LDA predicts that CdHg3Se2Te2(11-20) surface [R3m] (d_slab = 8.9 Å) (remark: doubtful: it includes the strain energy of another functional's geometry) has a γ_surf of 0.27 J/m2.